Relaxed structures from a DFT study of CO2 adsorbed on hydroxylated monoclinic HfO2(001), with 7.6 bridging OH per nm²

They can include metastable forms and reference structures, such as a clean host or a free molecule. Learned potentials proposed many of the starting structures, and made any amorphous part.

A slab (CH16Hf32O74), relaxed in r2SCAN+rVV10 with the first 36 atoms held:
123
Lattice="10.179 0 0 0 10.3684 0 0 0 28" pbc="T T F"
H 3.292 1.962 5
H 8.381 1.962 5.001
H 3.289 7.146 5
H 8.379 7.145 5
O 3.831 1.323 5.473
O 8.92 1.323 5.473
O 3.829 6.508 5.472
O 8.919 6.507 5.472
H 0.565 0.193 5.641
H 5.654 0.192 5.641
H 0.564 5.377 5.64
H 5.653 5.374 5.643
O 4.339 3.885 5.775
O 9.429 3.885 5.775
O 4.34 9.069 5.774
O 9.429 9.069 5.774
O 1.188 0.791 6.1
O 6.277 0.791 6.099
O 1.187 5.975 6.099
O 6.276 5.973 6.1
Hf 2.993 4.966 6.691
Hf 8.083 4.966 6.691
Hf 2.994 10.15 6.691
Hf 8.083 10.15 6.691
Hf 5.069 2.405 6.925
Hf 10.159 2.406 6.925
Hf 5.069 7.59 6.924
Hf 10.158 7.59 6.924
O 1.733 3.438 7.218
O 6.823 3.437 7.218
O 1.733 8.621 7.218
O 6.823 8.621 7.218
O 3.591 1.225 8.029
O 8.681 1.225 8.029
O 3.591 6.409 8.028
O 8.681 6.409 8.028
O 4.038 3.888 8.311
O 9.121 3.888 8.315
O 4.035 9.07 8.308
O 9.123 9.07 8.308
O 0.815 1.648 8.834
O 5.904 1.643 8.831
O 0.81 6.832 8.839
O 5.908 6.824 8.835
Hf 2.465 2.774 9.2
Hf 7.548 2.777 9.204
Hf 2.463 7.953 9.197
Hf 7.556 7.954 9.204
Hf 4.695 0.218 9.65
Hf 9.791 0.216 9.649
Hf 4.709 5.398 9.659
Hf 9.786 5.401 9.661
O 1.301 4.269 9.932
O 1.302 9.448 9.932
O 6.383 9.437 9.941
O 6.392 4.26 9.963
O 3.13 1.327 10.594
O 8.216 1.328 10.591
O 3.135 6.511 10.598
O 8.209 6.512 10.629
O 3.626 3.838 10.869
O 8.71 3.845 10.882
O 3.62 9.021 10.871
O 8.711 9.018 10.865
O 0.353 0.892 11.527
O 5.459 0.908 11.515
O 0.355 6.076 11.537
O 5.458 6.091 11.543
Hf 2.056 4.941 11.814
Hf 2.045 10.124 11.813
Hf 7.155 10.147 11.792
Hf 7.156 4.953 11.854
Hf 4.29 2.394 12.265
Hf 9.382 2.408 12.269
Hf 4.262 7.571 12.262
Hf 9.372 7.571 12.287
O 0.883 3.48 12.586
O 5.966 3.497 12.62
O 0.851 8.683 12.606
O 5.928 8.716 12.626
O 2.713 1.268 13.158
O 7.804 1.284 13.158
O 2.701 6.455 13.166
O 7.772 6.468 13.273
O 3.182 3.937 13.426
O 3.159 9.116 13.435
O 8.254 9.144 13.408
O 8.297 3.95 13.46
O 4.999 1.733 14.241
O 10.092 1.755 14.246
O 10.086 6.944 14.237
O 4.997 6.932 14.251
Hf 1.697 2.734 14.515
Hf 6.774 2.729 14.52
Hf 6.706 8.013 14.474
Hf 1.671 7.946 14.557
Hf 3.736 0.204 14.785
Hf 8.847 0.213 14.765
Hf 3.726 5.394 14.79
Hf 8.918 5.391 14.867
O 0.54 4.384 15.224
O 5.523 4.341 15.317
O 0.503 9.609 15.298
O 5.564 9.61 15.329
O 7.435 1.212 15.696
O 2.402 1.29 15.714
O 2.416 6.498 15.716
H 6.212 10.287 15.653
H 6.131 4.922 15.806
O 7.284 6.451 15.85
H 1.116 10.209 15.771
O 7.985 3.779 15.918
H 1.067 4.899 15.863
O 8.044 8.944 15.854
O 2.892 3.842 15.986
O 2.925 9.035 15.991
H 3.417 3.219 16.494
H 3.403 8.408 16.538
H 8.167 3.48 16.81
H 7.881 8.857 16.804
O 9.168 6.023 16.899
C 8.033 6.605 17.048
O 7.573 7.224 17.975

A slab (CH16Hf32O74), relaxed in r2SCAN+rVV10 with the first 36 atoms held:
123
Lattice="10.179 0 0 0 10.3684 0 0 0 28" pbc="T T F"
H 3.292 1.962 5
H 8.381 1.962 5.001
H 3.289 7.146 5
H 8.379 7.145 5
O 3.831 1.323 5.473
O 8.92 1.323 5.473
O 3.829 6.508 5.472
O 8.919 6.507 5.472
H 0.565 0.193 5.641
H 5.654 0.192 5.641
H 0.564 5.377 5.64
H 5.653 5.374 5.643
O 4.339 3.885 5.775
O 9.429 3.885 5.775
O 4.34 9.069 5.774
O 9.429 9.069 5.774
O 1.188 0.791 6.1
O 6.277 0.791 6.099
O 1.187 5.975 6.099
O 6.276 5.973 6.1
Hf 2.993 4.966 6.691
Hf 8.083 4.966 6.691
Hf 2.994 10.15 6.691
Hf 8.083 10.15 6.691
Hf 5.069 2.405 6.925
Hf 10.159 2.406 6.925
Hf 5.069 7.59 6.924
Hf 10.158 7.59 6.924
O 1.733 3.438 7.218
O 6.823 3.437 7.218
O 1.733 8.621 7.218
O 6.823 8.621 7.218
O 3.591 1.225 8.029
O 8.681 1.225 8.029
O 3.591 6.409 8.028
O 8.681 6.409 8.028
O 4.038 3.888 8.311
O 9.121 3.888 8.315
O 4.035 9.07 8.308
O 9.123 9.069 8.308
O 0.815 1.648 8.834
O 5.904 1.643 8.831
O 0.81 6.831 8.839
O 5.908 6.824 8.835
Hf 2.465 2.773 9.2
Hf 7.548 2.777 9.204
Hf 2.463 7.953 9.197
Hf 7.556 7.953 9.204
Hf 4.696 0.218 9.65
Hf 9.792 0.216 9.649
Hf 4.71 5.398 9.659
Hf 9.787 5.401 9.661
O 1.302 4.268 9.932
O 1.303 9.447 9.932
O 6.384 9.437 9.94
O 6.393 4.26 9.963
O 3.13 1.326 10.594
O 8.217 1.327 10.591
O 3.135 6.51 10.598
O 8.209 6.511 10.629
O 3.627 3.837 10.869
O 8.711 3.844 10.882
O 3.62 9.02 10.871
O 8.712 9.017 10.865
O 0.353 0.891 11.527
O 5.459 0.907 11.515
O 0.356 6.075 11.537
O 5.458 6.09 11.543
Hf 2.057 4.939 11.814
Hf 2.046 10.123 11.813
Hf 7.156 10.146 11.791
Hf 7.157 4.952 11.854
Hf 4.291 2.393 12.264
Hf 9.383 2.407 12.268
Hf 4.262 7.57 12.262
Hf 9.372 7.571 12.288
O 0.884 3.478 12.586
O 5.968 3.494 12.619
O 0.852 8.682 12.606
O 5.929 8.714 12.626
O 2.714 1.266 13.157
O 7.805 1.282 13.158
O 2.702 6.454 13.166
O 7.773 6.467 13.274
O 3.183 3.936 13.425
O 3.159 9.115 13.435
O 8.255 9.143 13.408
O 8.298 3.949 13.46
O 5 1.732 14.242
O 10.092 1.754 14.246
O 10.087 6.943 14.237
O 4.997 6.932 14.251
Hf 1.698 2.732 14.515
Hf 6.775 2.727 14.52
Hf 6.707 8.011 14.473
Hf 1.673 7.944 14.557
Hf 3.737 0.202 14.785
Hf 8.849 0.211 14.765
Hf 3.727 5.391 14.789
Hf 8.92 5.388 14.867
O 0.542 4.383 15.224
O 5.527 4.343 15.313
O 0.505 9.607 15.299
O 5.565 9.607 15.33
O 7.437 1.21 15.696
O 2.402 1.287 15.713
O 2.415 6.495 15.716
H 6.212 10.284 15.655
H 6.134 4.929 15.798
O 7.283 6.446 15.849
H 1.118 10.211 15.767
O 7.989 3.774 15.917
H 1.073 4.903 15.857
O 8.046 8.941 15.854
O 2.896 3.839 15.985
O 2.926 9.032 15.99
H 3.42 3.216 16.493
H 3.405 8.406 16.537
H 8.174 3.472 16.808
H 7.883 8.854 16.804
O 9.165 6.018 16.902
C 8.03 6.6 17.049
O 7.568 7.219 17.974

A slab (CH16Hf32O74), relaxed in r2SCAN+rVV10 with the first 36 atoms held:
123
Lattice="10.179 0 0 0 10.3684 0 0 0 28" pbc="T T F"
H 3.292 1.962 5
H 8.381 1.962 5.001
H 3.289 7.146 5
H 8.379 7.145 5
O 3.831 1.323 5.473
O 8.92 1.323 5.473
O 3.829 6.508 5.472
O 8.919 6.507 5.472
H 0.565 0.193 5.641
H 5.654 0.192 5.641
H 0.564 5.377 5.64
H 5.653 5.374 5.643
O 4.339 3.885 5.775
O 9.429 3.885 5.775
O 4.34 9.069 5.774
O 9.429 9.069 5.774
O 1.188 0.791 6.1
O 6.277 0.791 6.099
O 1.187 5.975 6.099
O 6.276 5.973 6.1
Hf 2.993 4.966 6.691
Hf 8.083 4.966 6.691
Hf 2.994 10.15 6.691
Hf 8.083 10.15 6.691
Hf 5.069 2.405 6.925
Hf 10.159 2.406 6.925
Hf 5.069 7.59 6.924
Hf 10.158 7.59 6.924
O 1.733 3.438 7.218
O 6.823 3.437 7.218
O 1.733 8.621 7.218
O 6.823 8.621 7.218
O 3.591 1.225 8.029
O 8.681 1.225 8.029
O 3.591 6.409 8.028
O 8.681 6.409 8.028
O 4.031 3.888 8.315
O 9.128 3.888 8.311
O 4.034 9.069 8.308
O 9.124 9.07 8.308
O 0.815 1.643 8.831
O 5.904 1.647 8.834
O 0.819 6.824 8.835
O 5.899 6.831 8.839
Hf 2.458 2.777 9.204
Hf 7.554 2.774 9.2
Hf 2.466 7.953 9.204
Hf 7.553 7.953 9.197
Hf 4.702 0.216 9.649
Hf 9.785 0.218 9.65
Hf 4.697 5.401 9.661
Hf 9.799 5.398 9.659
O 6.39 4.268 9.933
O 1.294 9.437 9.941
O 6.392 9.447 9.933
O 1.302 4.26 9.964
O 3.127 1.328 10.591
O 8.219 1.327 10.594
O 3.12 6.511 10.629
O 8.224 6.511 10.598
O 3.621 3.845 10.883
O 8.716 3.838 10.87
O 3.622 9.018 10.865
O 8.709 9.021 10.872
O 0.37 0.908 11.515
O 5.443 0.892 11.527
O 0.368 6.091 11.543
O 5.445 6.076 11.536
Hf 7.146 4.94 11.814
Hf 2.066 10.146 11.792
Hf 7.135 10.124 11.813
Hf 2.066 4.952 11.855
Hf 4.293 2.407 12.269
Hf 9.38 2.393 12.265
Hf 4.282 7.571 12.287
Hf 9.351 7.571 12.262
O 0.876 3.496 12.621
O 5.972 3.481 12.588
O 0.838 8.716 12.627
O 5.94 8.683 12.606
O 2.714 1.283 13.158
O 7.802 1.267 13.158
O 7.79 6.455 13.166
O 2.683 6.467 13.273
O 8.272 3.936 13.426
O 3.164 9.143 13.409
O 8.248 9.115 13.435
O 3.207 3.949 13.46
O 10.089 1.731 14.241
O 5.003 1.754 14.246
O 4.997 6.942 14.236
O 10.086 6.932 14.251
Hf 1.684 2.728 14.521
Hf 6.787 2.733 14.515
Hf 1.616 8.012 14.474
Hf 6.761 7.945 14.557
Hf 3.758 0.212 14.765
Hf 8.825 0.203 14.785
Hf 8.815 5.393 14.79
Hf 3.829 5.39 14.868
O 5.628 4.381 15.227
O 0.434 4.341 15.316
O 0.474 9.608 15.331
O 5.593 9.607 15.3
O 2.347 1.212 15.697
O 7.492 1.289 15.714
O 7.505 6.498 15.717
H 1.122 10.285 15.656
H 1.041 4.922 15.806
O 2.195 6.449 15.85
H 6.205 10.208 15.771
O 2.895 3.777 15.92
H 6.156 4.896 15.867
O 2.955 8.943 15.854
O 7.982 3.842 15.986
O 8.014 9.034 15.991
H 8.507 3.218 16.493
H 8.492 8.406 16.537
H 3.087 3.468 16.806
H 2.791 8.857 16.804
O 4.077 6.023 16.901
C 2.943 6.604 17.049
O 2.481 7.223 17.975

A slab (CH16Hf32O74), relaxed in r2SCAN+rVV10 with the first 36 atoms held:
123
Lattice="10.179 0 0 0 10.3684 0 0 0 28" pbc="T T F"
H 3.292 1.962 5
H 8.381 1.962 5.001
H 3.289 7.146 5
H 8.379 7.145 5
O 3.831 1.323 5.473
O 8.92 1.323 5.473
O 3.829 6.508 5.472
O 8.919 6.507 5.472
H 0.565 0.193 5.641
H 5.654 0.192 5.641
H 0.564 5.377 5.64
H 5.653 5.374 5.643
O 4.339 3.885 5.775
O 9.429 3.885 5.775
O 4.34 9.069 5.774
O 9.429 9.069 5.774
O 1.188 0.791 6.1
O 6.277 0.791 6.099
O 1.187 5.975 6.099
O 6.276 5.973 6.1
Hf 2.993 4.966 6.691
Hf 8.083 4.966 6.691
Hf 2.994 10.15 6.691
Hf 8.083 10.15 6.691
Hf 5.069 2.405 6.925
Hf 10.159 2.406 6.925
Hf 5.069 7.59 6.924
Hf 10.158 7.59 6.924
O 1.733 3.438 7.218
O 6.823 3.437 7.218
O 1.733 8.621 7.218
O 6.823 8.621 7.218
O 3.591 1.225 8.029
O 8.681 1.225 8.029
O 3.591 6.409 8.028
O 8.681 6.409 8.028
O 4.035 3.887 8.313
O 9.123 3.887 8.314
O 4.034 9.072 8.311
O 9.123 9.072 8.311
O 0.815 1.644 8.835
O 5.905 1.643 8.834
O 0.814 6.827 8.834
O 5.905 6.827 8.835
Hf 2.463 2.771 9.203
Hf 7.551 2.772 9.204
Hf 2.463 7.955 9.201
Hf 7.552 7.956 9.203
Hf 4.699 0.217 9.655
Hf 9.788 0.218 9.655
Hf 4.702 5.401 9.656
Hf 9.789 5.402 9.655
O 1.299 4.26 9.944
O 1.297 9.443 9.945
O 6.385 9.441 9.947
O 6.388 4.258 9.952
O 3.13 1.327 10.597
O 8.218 1.328 10.598
O 3.131 6.511 10.597
O 8.219 6.511 10.598
O 3.625 3.838 10.878
O 8.713 3.84 10.883
O 3.621 9.023 10.875
O 8.71 9.024 10.874
O 0.36 0.904 11.532
O 5.453 0.906 11.532
O 0.363 6.087 11.53
O 5.452 6.087 11.537
Hf 2.054 4.945 11.818
Hf 7.149 4.95 11.828
Hf 2.055 10.135 11.816
Hf 7.145 10.133 11.82
Hf 4.293 2.401 12.274
Hf 9.376 2.4 12.276
Hf 4.284 7.582 12.271
Hf 9.374 7.58 12.27
O 0.869 3.495 12.616
O 5.957 3.506 12.631
O 0.858 8.695 12.623
O 5.942 8.697 12.626
O 2.718 1.28 13.169
O 7.8 1.284 13.174
O 2.706 6.464 13.17
O 7.801 6.47 13.174
O 3.176 3.947 13.439
O 3.168 9.132 13.437
O 8.258 9.134 13.434
O 8.27 3.958 13.456
O 10.094 1.747 14.268
O 5.004 1.757 14.275
O 4.983 6.947 14.269
O 10.086 6.943 14.254
Hf 1.681 2.75 14.536
Hf 1.673 7.945 14.53
Hf 6.758 7.944 14.54
Hf 6.773 2.763 14.551
Hf 3.75 0.211 14.79
Hf 8.835 0.208 14.791
Hf 3.745 5.394 14.79
Hf 8.833 5.413 14.82
O 0.486 4.383 15.304
O 5.567 4.401 15.334
O 0.485 9.58 15.338
O 5.57 9.581 15.348
O 2.397 1.281 15.717
O 7.492 1.288 15.721
H 1.109 5.011 15.725
O 2.378 6.464 15.715
O 7.424 6.458 15.704
H 6.189 5.035 15.755
H 1.109 10.199 15.772
H 6.192 10.189 15.797
O 2.916 3.844 15.998
O 8.012 3.848 16.011
O 2.919 9.018 15.993
O 8.02 9.012 15.986
H 3.475 8.38 16.448
H 3.455 3.202 16.466
H 8.544 3.198 16.474
H 8.553 8.368 16.461
O 10.038 6.627 17.275
C 0.801 6.67 17.964
O 1.697 6.721 18.69

A slab (CH16Hf32O74), relaxed in r2SCAN+rVV10 with the first 36 atoms held:
123
Lattice="10.179 0 0 0 10.3684 0 0 0 28" pbc="T T F"
H 3.292 1.962 5
H 8.381 1.962 5.001
H 3.289 7.146 5
H 8.379 7.145 5
O 3.831 1.323 5.473
O 8.92 1.323 5.473
O 3.829 6.508 5.472
O 8.919 6.507 5.472
H 0.565 0.193 5.641
H 5.654 0.192 5.641
H 0.564 5.377 5.64
H 5.653 5.374 5.643
O 4.339 3.885 5.775
O 9.429 3.885 5.775
O 4.34 9.069 5.774
O 9.429 9.069 5.774
O 1.188 0.791 6.1
O 6.277 0.791 6.099
O 1.187 5.975 6.099
O 6.276 5.973 6.1
Hf 2.993 4.966 6.691
Hf 8.083 4.966 6.691
Hf 2.994 10.15 6.691
Hf 8.083 10.15 6.691
Hf 5.069 2.405 6.925
Hf 10.159 2.406 6.925
Hf 5.069 7.59 6.924
Hf 10.158 7.59 6.924
O 1.733 3.438 7.218
O 6.823 3.437 7.218
O 1.733 8.621 7.218
O 6.823 8.621 7.218
O 3.591 1.225 8.029
O 8.681 1.225 8.029
O 3.591 6.409 8.028
O 8.681 6.409 8.028
O 4.036 3.886 8.314
O 9.121 3.884 8.316
O 4.035 9.072 8.309
O 9.123 9.071 8.315
O 0.818 1.64 8.829
O 5.904 1.645 8.833
O 0.819 6.822 8.823
O 5.907 6.827 8.838
Hf 2.465 2.767 9.201
Hf 7.548 2.773 9.207
Hf 2.46 7.958 9.195
Hf 7.553 7.958 9.206
Hf 9.789 5.405 9.648
Hf 4.701 0.217 9.653
Hf 9.785 0.224 9.658
Hf 4.711 5.395 9.658
O 1.294 4.246 9.947
O 1.29 9.443 9.945
O 6.39 9.448 9.944
O 6.395 4.254 9.965
O 3.137 1.331 10.597
O 8.214 1.336 10.603
O 3.137 6.511 10.589
O 8.221 6.511 10.6
O 3.629 3.836 10.884
O 8.718 3.851 10.897
O 3.611 9.029 10.863
O 8.709 9.034 10.886
O 0.365 0.929 11.529
O 5.457 0.899 11.532
O 0.382 6.101 11.495
O 5.453 6.072 11.543
Hf 2.047 4.932 11.814
Hf 2.052 10.142 11.816
Hf 7.149 10.133 11.824
Hf 7.162 4.952 11.854
Hf 4.257 7.569 12.236
Hf 4.305 2.396 12.279
Hf 9.373 2.421 12.279
Hf 9.393 7.569 12.265
O 0.863 3.507 12.644
O 5.985 3.485 12.642
O 0.849 8.723 12.624
O 5.937 8.675 12.589
O 2.735 1.272 13.173
O 7.823 1.288 13.18
O 2.686 6.447 13.152
O 7.812 6.491 13.181
O 3.174 3.923 13.442
O 3.175 9.119 13.429
O 8.285 3.984 13.504
O 8.236 9.137 13.469
O 4.932 6.949 14.208
O 10.119 6.903 14.169
O 5.041 1.72 14.276
O 10.102 1.728 14.266
Hf 1.692 7.916 14.524
Hf 6.691 7.893 14.476
Hf 1.684 2.753 14.552
Hf 6.794 2.761 14.565
Hf 3.773 0.193 14.787
Hf 8.885 0.207 14.768
Hf 3.736 5.372 14.783
Hf 8.817 5.483 14.932
O 5.535 4.357 15.303
O 0.515 9.57 15.328
O 0.46 4.351 15.365
O 5.644 9.56 15.358
H 6.166 5.077 15.614
O 7.148 6.331 15.613
O 7.516 1.198 15.73
O 2.419 1.27 15.708
O 2.416 6.475 15.714
H 6.267 10.242 15.705
H 1.142 10.172 15.782
H 1.057 4.914 15.892
O 2.902 3.835 16.008
O 7.996 3.825 16.044
O 8.232 8.707 16.006
O 2.956 9.014 15.987
H 3.461 3.196 16.459
H 8.578 3.208 16.496
H 3.472 8.35 16.451
O 9.407 6.894 16.716
C 8.979 8.053 16.831
O 9.305 8.769 17.913
H 9.906 8.224 18.44
